Calculated properties

| formula | case | method | remark | q(E$_F$ = E$_{VBM}$), a-InGa$_3$Zn$_2$O$_8$ [e] | most stable charge state when E$_F$ lies at the CBM of a-InGa$_3$Zn$_2$O$_8$ [e] |
|---|---|---|---|---|---|
| substitutional Zn on an Al site near the amorphous Al$_2$O$_3$/amorphous InGa$_3$Zn$_2$O$_8$ interface | 0.7 Å deep in the a-Al$_2$O$_3$ layer measured from interface 1, bonded to 6 O | HSE06 hybrid DFT | one site in one model; shallow levels aren't counted | 1 | -1 |